compound  symmetry  functional  average bond length from Au to its 5 closest atoms [Å]
SrMgAgAuZn  C2, monoclinic  DFT (PBEsol)  2.764